Computed values

formula, space group, case, functional, result
titanium niobium silicide (TiNbSi₄), "F222, no. 22", "W substituting for Nb (WNb), on 1 of 6 sublattice sites", GGA-PBEsol, energy of substitution 0.8 eV
magnesium zinc cadmium oxide (MgZn₄CdO₆), "C2, no. 5", -, GGA-PBEsol, ρ 5.476 g cm⁻³; mean nearest-neighbour distance 1.988 Å; a 10.37 Å; lattice parameter b 4.633 Å; lattice parameter c 6.573 Å; angle β between the conventional lattice vectors a and c 108.3 degrees
(110)-oriented CuAu-type NaBi surface, -, 14.4 Å thick film, r2SCAN+D4, density of states within about 0.2 eV of the Fermi energy 0.421 states/eV per atom
1T-SnSe₂, "P3̄m1, no. 164", "two-dimensional (2D) nanosheet, 3-layer", HSE06@PBE, valence band maximum below the vacuum level 6.3 eV